Computed values

rhombohedral CdSeTe4Zn4 (R3m), (11-20) surface plane, 6.4-Å-thick slab | r²SCAN+SOC (remark: doubtful: it includes the strain energy of another functional's geometry) | surface energy: 0.3 J/m²
tetragonal MnV4W3 (P4/mmm), (110) surface plane, 6.4-Å-thick slab | LDA (remark: doubtful: it includes the strain energy of another functional's geometry) | surface energy: 3.6 J/m²